Calculations on In substituting for Ga in V6CrGa (Pm-3) (1 in 4) with PBEsol yield a density of states N(E) averaged over approximately EF ± 0.4 eV of 1.059 states/eV per atom.
With PBEsol, we obtain for V5Ni (Cmmm, no. 65) a density of states N(E) averaged over approximately EF ± 0.4 eV of 1.207 states/eV per atom.